{"compound": "strontium gold bismuth antimonide (Sr4Au4BiSb)", "space_group": "P4/m, tetragonal", "method": "DFT-LDA", "E_f [eV per atom]": -0.79}